When AlAu3O6 (space group C2/m) (+1% uniaxial strain along [010]) is calculated with DFT (PBEsol), the E_strained − E_unstrained is 0.737 meV atom⁻¹ and the applied uniaxial stress (σ > 0 for tension) is 2.001 GPa.
When RuIrNi3Al5 (space group P4mm) (+3% biaxial strain in the (001) plane) is calculated with DFT (PBEsol) (remark: doubtful), the E_strained − E_unstrained is 13.83 meV atom⁻¹.
We ran DFT (PBEsol) on Mn3AuN (space group P-4m2) (+1.5% biaxial strain in the (110) plane) and found that its magnetic moment per atom is 0.00 Bohr magnetons per atom.
We ran PET-OMat-S (machine-learned potential) on Mg2Hg4Se5S (space group P1) and found that its mean atomic volume is 28.8 Å³ per atom.
When Rh5CoAl6 (space group Cmmm) is calculated with HSE06 hybrid DFT, the calculated band gap is 0.00 eV.
When Cs4Au2PBi (space group Amm2) (on the lattice of Cs4Ag2PBi) is calculated with DFT (PBEsol), the strong-absorption edge at α = 10 × 10⁴ cm⁻¹ is 1.562 eV, the R at 589 nm is 38.14 %, the index of refraction at 589 nm is 3.708, the extinction coefficient at 589 nm is 1.345, the index of refraction at 193 nm is 1.114 and the extinction coefficient at 193 nm is 1.118.
We ran TM on CoPtNi2Si5 (space group Imm2) (+3% biaxial strain in the (001) plane) and found that its density of electronic states g(E) within roughly 0.2 eV on either side of the Fermi level is 0.406 states/eV per atom.
When Na2Nb2Se3O (space group P3m1) is calculated with DFT (PBEsol), the lowest q = 0 optical phonon frequency ν_opt (minus sign if imaginary) is 29.70 1/cm.
When TaW3Mo4Ru4Pt4 (space group Immm) (-1.5% biaxial strain in the (001) plane) is calculated with r2SCAN meta-GGA (remark: doubtful), the E_strained − E_unstrained is 11.21 meV atom⁻¹.
When Zr3TiC2Sn2 (space group P3m1) (+1.2% uniaxial strain along [11-20]) is calculated with DFT (PBEsol), the mean atomic volume is 16.9 Å³ per atom.
When BaSrZn2Si2 (space group P-6m2) is calculated with r2SCAN meta-GGA, the ΔH_f is -0.48 eV per atom.
When Nb2TaW6 (space group C2/m) is calculated with HSE12, the density of electronic states g(E) within roughly 0.2 eV on either side of the Fermi level is 0.332 states/eV per atom.